{"formula": "NdHo3S6", "sg": "P21/m", "xc": "DFT (r2SCAN)", "density of states effective mass for electrons [mₑ]": 0.82, "effective density of states at the conduction band edge at room temperature [cm^-3]": 1.9e+19, "splitting between the lowest and second-lowest conduction bands [eV]": 0.61, "effective mass of holes [mₑ]": 0.74, "DOS effective mass m*_DOS (holes) [mₑ]": 0.99, "valence-band effective DOS at room temperature [cm^-3]": 2.5e+19}
{"formula": "cubic MnNiPdGa", "sg": "F-43m", "xc": "DFT (r2SCAN)", "real dielectric function ε1(633 nm)": -2.0, "absorptive part ε2 of the complex permittivity for 633 nm light": 11}
{"formula": "monoclinic La3BiO3", "sg": "C2/m", "xc": "r2SCAN shifted to the HSE06 gap", "refractive index along the b axis at 589 nm": 2.31, "n (λ = 589 nm, E at 14° to a)": 3.23, "n at 589 nm along the indicatrix axis 42° from the crystallographic c axis": 4.09}
{"formula": "hcp Cd", "sg": "P6_3/mmc", "xc": "DFT (r2SCAN)", "interband imaginary permittivity ε″ at 3 eV": 5.7, "interband imaginary permittivity ε″ at 5 eV": 0.85}